[r²SCAN ΔSCF] am-InGaZnO4, O atom (neighbours Zn at 1.94 Å (which has 5 O), Ga at 2.00 Å (5 O), Zn at 2.05 Å (4 O), In at 2.11 Å (6 O); 2.43 Å from the defect) at interstitial H (charge -1; as H on metal; nearest metals Zn at 1.7 Å, Ga at 1.9 Å, In at 3.0 Å, In at 3.3 Å and Zn at 3.4 Å) (remark: not checked against measurements; a learned potential made the glass; usually not the lowest form at this charge; without the cell's charged background, about 0.2 eV higher per unit of positive charge): O 1s BE shift vs. mean O BE of the defect-free film = -0.52 eV
[ωB97X-D3(BJ)] gaseous H2CS, name: thioformaldehyde: interatomic distance d(C-S) = 1.597 angstrom, distance between the central C atom and a coordinating H atom = 1.090 angstrom, angle between two C–H bonds = 116 deg, hydrogen–carbon–sulfur angle = 122 deg
[r²SCAN+rVV10] pristine ruthenium (0001) substrate, Si atom (in C4H10NSi; bonded to H and N, and to 3 Ru of the surface) of reacted SiH3(NEt2) (split into C4H10NSi (on Ru) and 3 × H (on Ru)), coverage 0.99 per nm² (remark: other products may be lower): Si–H bond length = 1.50 angstrom, Si–N bond length = 1.82 angstrom, min. Si-Ru bond length (to surface) = 2.34 angstrom, longest Si–Ru(surf) bond length = 2.67 angstrom, height above the topmost non-hydrogen atom of the adsorbate-free surface = 1.9 angstrom
[rev-vdW-DF2] CHNH2_ads → CNH2_ads + H_ads on silicon-terminated tetragonal WSi2(112) (remark: this method missed its lab check; the surface itself rearranges): E_a from the adsorbed reactant = 0.97 eV
[RPBE//rev-vdW-DF2] bond-breaking step that turns adsorbed CH2OH into adsorbed HCHO plus hydrogen adatom on Al/Ir-terminated IrAl(110) (remark: not checked against measurements): reaction energy at infinite separation of the adsorbed species = -0.20 eV
[LAK with a full core hole on r²SCAN geometries] a-In–Ga–Zn–O with cation ratio In:Ga:Zn = 1:1:4, O atom (neighbours Ga at 1.84 Å (which has 4 O), Zn at 1.91 Å (4 O), Zn at 1.94 Å (4 O)), defect-free, quenched sample 4, 1 eV broadening, energy scale calibrated to ZnO's measured peak (remark: such values missed their lab check; a learned potential made the glass): O K-edge XANES onset energy at σ = 0.25 Mb = 532.04 eV, intensity-weighted mean energy of the O K-edge absorption (528–548 eV) = 538.60 eV, O K-edge XAS peak position (1st of 2 peaks) = 534.9 eV, O K-edge photoabsorption peak location (no. 2 of 2) = 537.0 eV
[HSE06-D3//r²SCAN+rVV10] Hf(NEtMe)4 adsorbed on bare Cu2O(111), coverage 0.81 per nm², intact (remark: not checked against measurements): E_ads (negative for stable adsorption) = -4.11 eV
[LAK on r²SCAN geometries] amorphous Ga2O3, Ga atom (bonded to 5 O and 1 H; to 5 O without the defect; 2.08 Å from the defect) at an O vacancy holding two H (charge 0; as two H on metals; the missing O was bonded to 3 Ga; nearest metals Ga at 1.7 Å, Ga at 1.9 Å, Ga at 2.1 Å, Ga at 2.9 Å and Ga at 3.2 Å) (remark: such values missed their lab check; a learned potential made the glass): ⁷¹Ga quadrupolar coupling constant C_Q = -10.2 MHz
[HSE06-D3(BJ)//r²SCAN+rVV10] amorphous Al2O3 surface bearing 7.2 OH groups per nm², reaction O-H* + SiMe2(tBu)(NMe2) → O-SiMe2(tBu)* + HNMe2 (SiMe2(tBu)(NMe2) = (tert-butyl)(dimethylamino)dimethylsilane), 1.11 nm² cell (remark: not checked against measurements; one patch of a glass that a learned potential made; the slab has a lower form): energy of the adsorbed products relative to the separated reactants = -1.54 eV, reaction energy between isolated reactants and isolated products = -1.11 eV, energy of desorption of the volatile product = 0.43 eV
[PBE0-D3(BJ)] gaseous Pd(dmap)2, dmap: 1-dimethylamino-2-propoxo: μ = 0.55 D, HOMO level = -5.19 eV, computed ε_LUMO − ε_HOMO = 4.83 eV, zero-point vibrational energy (ZPVE) = 910.6 kJ mol⁻¹, S°_298 = 551 J/(mol K), harmonic ν̃ of the most intense IR band = 3015 cm-1
[DFT (r2SCAN)] baddeleyite (ZrO2), interstitial Cu (Cu_i) diffusion, path: the lowest for long-range travel, charge +2 (remark: a rival form or path lies close; the supercell may bias an open shell's anisotropy; not checked against measurements): biaxial strain sensitivity of the activation energy for migration, (001) plane, tension positive = -94 meV/%, strain coefficient of the migration energy under uniaxial tension along [100] = 43 meV/%
[rev-vdW-DF2//r²SCAN+rVV10] hydrogen-passivated silicon (110) surface, reaction PH3(g) + H* → PH2* + H2(g) (exchange with a surface group; the two bonds swap partners) at a surface Si atom, 1.25 nm² cell (remark: not checked against measurements): ΔE‡ (from the adsorbed state) = 2.10 eV, saddle-point energy relative to the separated reactants = 1.95 eV, reverse activation barrier measured from the adsorbed final state = 2.19 eV, overall energy barrier including desorption (largest rise from any state to a later one) = 2.10 eV
[HSE06 ΔSCF on r²SCAN geometries] a-In–Ga–Zn–O with cation ratio In:Ga:Zn = 3:2:1, O atom (of a hydroxyl; neighbours Ga at 2.05 Å (which has 6 O), In at 2.26 Å (5 O), In at 2.54 Å (5 O); H at 0.984 Å; 0.98 Å from the defect) at interstitial H (charge +1; as a hydroxyl; nearest metals Ga at 2.4 Å, In at 2.6 Å, Zn at 2.6 Å, Ga at 2.8 Å and In at 3.1 Å) (remark: a learned potential made the glass; without the cell's charged background, about 0.2 eV higher per unit of positive charge): O 1s BE shift vs. mean O BE of the defect-free film = 1.22 eV
[PBEsol + Boltzmann transport with a constant mean free path] orthorhombic B2 Lu1 Os1 (space group Pnma), r2SCAN structure, axes b < a < c (remark: not checked against measurements): transverse orbital magnetoresistance ratio averaged over three axes for field times mean free path of 100 T nm = 2.0 %, transverse orbital magnetoresistance ratio averaged over three axes for field times mean free path of 1000 T nm = 58 %, orbital LMR at B × MFP = 100 T nm (mean of three axes) = 1.1 %, orbital LMR at B × MFP = 1000 T nm (mean of three axes) = 19 %
[r²SCAN on r²SCAN+rVV10 geometries] bare Mo(110), Cl atom (in ClMo; bonded to Mo) of reacted MoCl5 (split into ClMo (on Mo) and 4 × Cl (on Mo)), coverage 0.89 per nm² (remark: other products may be lower): ground-state Bader charge of Cl = -0.60 e
[DD-r²SCAN] HfO2 (space group Pca21), Ta on Hf's site, net spin 1 μB at charge -4 and 0 μB at charge -5 (remark: an unsure charge correction; the host itself traps this carrier about as well): (4-/5-) transition level above the valence band = 6.24 eV, (4-/5-) transition level below the conduction band = 0.64 eV
[rev-vdW-DF2] Ti(N(CH3)2)4 adsorbed on Si-terminated C54-TiSi2(111) (remark: this method missed its lab check): adsorption energy (negative values indicate binding) = -1.86 eV, ΔE_form (ref. Ti(s), CH4(g), NH3(g), H2(g)) = 3.95 eV
[r²SCAN+rVV10 on rev-vdW-DF2 geometries] 4H-SiC(0001), with one OH on each top Si atom, ordered monolayer of the silanetriol C18H40O3Si (O-H* + R-Si(OH)3 → O-Si(OH)2R* + H2O, R = octadecyl) (remark: not checked against measurements; on the hexagonally stacked one of this polytype's two terraces; the silanes aren't cross-linked; a small difference, which magnifies errors): differential reaction energy per molecule from 4.07 to 4.88 molecules/nm² (negative = favorable) = 2.3 eV
[r²SCAN+rVV10//rev-vdW-DF2] surface reaction Si3H8_ads → SiH3SiHSiH3_ads + H_ads on NiSi(010) terminated by both Ni and Si atoms (axis convention b < a < c) (remark: the same calculation in rev-vdW-DF2 missed its lab check; an adsorbate has partly split; further bonds break past the saddle): E_a from the adsorbed reactant = 0.22 eV
[ωB97M-V/SMD//B3LYP-D4 with no outer waters] aqueous species Cu(C2H4N4)(OH)(H2O)3⁺, square pyramidal, doublet, ligand bound by 1 ring N, protonated at ring N; ligand, in any protonation state: 3-amino-1,2,4-triazole: Wiberg bond order of the Cu–N(ring) bond = 0.26, Cu–OH Wiberg bond index = 0.32, minimum Cu–water Wiberg bond order = 0.06, WBI_max(Cu–OH₂) = 0.15
[LDA on r²SCAN+rVV10 geometries] Sc substituting for Al paired with O substituting for N at the 180° domain wall on (11-20) in wurtzite AlN, the armchair inversion boundary, charge +1, defect at (0.333, 0.667, 0) and (-0.333, 0.333, 0) of the non-polar parent's cell, one defect per 107 Å² of wall, wall moving held flat (remark: not checked against measurements): DW migration barrier, defect-free, same wall area = 1.946 eV
[optB88-vdW//rev-vdW-DF2] dissociation of adsorbed SiN(CH3)2 into adsorbed N(CH3)2 and an adsorbed Si atom on Si-terminated Mo3Si(110) (remark: not checked against measurements): reaction energy at infinite separation of the adsorbed species = -0.08 eV
[r²SCAN+rVV10] one Rh atom on defect-free freestanding single-layer 1H-MoS2, where it lands: net Bader charge of Rh = 0.28 e, μ_Rh (Hirshfeld) = 0.68 Bohr magnetons, net spin magnetization = 1 Bohr magnetons, minimum Rh–S distance = 2.24 angstrom, minimum Rh–Mo distance = 2.72 angstrom
[ωB97M-V/SMD//B3LYP-D4] third transition state in the aqueous cleavage of the Si-N bond of Si(NH2)3-NHSiH3 (a cluster model of silicon nitride) by HF with acetic acid, 3 further explicit waters, etchant at 1 mol/L, its parts already together, associative path; at this point: Si-N breaks: Wiberg bond order (WBO) of the silicon–nitrogen bond to the leaving group = 0.04, IAO charge on the central Si atom = 1.88 e, IAO charge on the leaving N = -1.03 e
[harmonic transition-state theory on RPBE//rev-vdW-DF2] surface reaction WOCl2_ads → WOCl_ads + Cl_ads on single-crystal W(110): log10 k_fwd (s⁻¹) at 200 °C = 10.0, log10 k_fwd (s⁻¹) at 300 °C = 10.5, log10 k_fwd (s⁻¹) at 400 °C = 10.8, log10(k_rev/s⁻¹) at 300 °C, per site at unit coverages = 4.6
[r²SCAN+rVV10] α-cristobalite SiO2(101) with 4.9 single silanols per nm², band of the bend of OH bonded to Si (the 3rd highest in wavenumber of 3 such; one mode per cell) at the reacting site after the step O-SiH2I* + H2O → O-SiH2(OH)* + HI (earlier: SiH2I2 binds at O-H and loses I as HI), 1.6 nm² cell (remark: such values missed their lab check in r2SCAN+rVV10; the product may have lower forms): vibrational frequency in the harmonic approximation = 912 cm-1, vibrational wavenumber in the harmonic approximation with hydrogen exchanged for deuterium = 662 cm-1
[r²SCAN+rVV10] zinc-blende InSb (space group F-43m), interstitial Ta: d_min(Ta–In), q = +2 = 3.01 angstrom
[HISS] interstitial O in amorphous Ga-Zn oxide (Ga:Zn = 2:1), at a site where it rests at charge 0 as a peroxide ion, with O bonded to Ga at 2.04 Å, Ga at 2.21 Å, and O bonded to Zn at 1.94 Å, Ga at 2.03 Å (remark: a learned potential made the glass; not checked against measurements, and a related check on crystals missed; one site in one model): (0/2-) transition level below the conduction band = 2.16 eV, (0/2-) transition level above the valence band = 2.11 eV
[r²SCAN-D4//ωB97X-D3(BJ)] homogeneous gas reaction in which RhCl(PF3)2 oxidatively adds CH3OH to afford RhH(CH3O)Cl(PF3)2 (remark: the same calculation in ωB97M-V missed its lab check on transition metals' reaction enthalpies; a species has a lower, rearranged form): 298 K reaction enthalpy = -11.2 kJ mol⁻¹
[ωB97M-V/SMD//B3LYP-D4] third transition state in the aqueous cleavage of the Si-N bond of SiF2-NH in the ring SiF2NH(SiH2NH)2 (a cluster model of silicon nitride) by HF2⁻, 3 further explicit waters, etchant at 1 mol/L, associative path; at this point: Si-N breaks and H transfer: Wiberg bond order (WBO) of the silicon–nitrogen bond to the leaving group = 0.14, IAO charge on the central Si atom = 1.93 e, IAO charge on the leaving N = -0.99 e
[DFT (LDA)] zinc- and zirconium-codoped wurtzite AlN, with 4.17% and 4.17% of cation sites occupied, respectively, stress-free, one quasi-random Al44Zn2Zr2N48 cell, single domain (remark: the same calculation in r2SCAN+rVV10 missed its lab check): 33 component of the piezoelectric strain tensor d = 7.5 pm/V, 31 component of the piezoelectric strain tensor d = -3.1 pm/V, 15 component of the piezoelectric strain tensor d = -3.4 pm/V, effective piezoelectric coefficient d33,f of a clamped film along c = 5.34 pm/V
[ωB97X-D3(BJ)] gaseous WOCl4(SMe2)⁺, doublet, in loosely held pieces, cation of: tetrachloro(dimethyl sulfide)oxotungsten (remark: DFT may falsely share the charge between the ion's pieces): E_ZPE = 2.347 eV